## hydroxylated α-cristobalite SiO₂(101) (single silanols, 4.9 OH/nm²), band of the Hf-O stretch of OH bonded to Hf (one mode per cell) at the reacting site before the step Hf-O-H* + Zr(NMe2)4 → Hf-O-Zr(NMe2)3* + HNMe2 (earlier: HfCl4 binds at O-H and loses Cl as HCl, then H2O replaces the grafted group's Cl with OH, releasing HCl (three times)), lateral cell size 1.6 nm²
rev-vdW-DF2 results
remark: not checked against measurements; less sure, as it couples to atoms that were held
infrared intensity (per cell, field normal to the surface): 96 km/mol